## ordered chalcopyrite zinc tin diphosphide, uniaxially strained by +0.8% along [001]
PET-OMat-S (machine-learned potential) results
energy difference ΔE with respect to the unstrained lattice: 0.355 meV/atom
uniaxial stress (+ tensile, − compressive): 0.589 GPa